First-principles data

Crystal & Symmetry & Case & Functional & Remark & Result \\
\hline
Nb$_4$V$_2$Si$_5$ & #72 & r2SCAN structure, axes c < a < b & r2SCAN + Boltzmann transport with a constant mean free path & this method missed its lab check; the bands' parts of the mean Hall coefficient nearly cancel, so unequal scattering could change even its sign & apparent carrier concentration from the magnitude of the mean Hall coefficient at 295 K 4.48 ×10²² cm⁻³; ratio of Hall mobility to mean free path (in nm) at 295 K 0.703 cm²/Vs \\
a single Pd adatom on Ta(110) & - & - & PBEsol & the same calculation in r2SCAN+rVV10 missed its lab check on metal adatoms & adatom binding energy relative to the free atom (negative = bound) -5.400 eV \\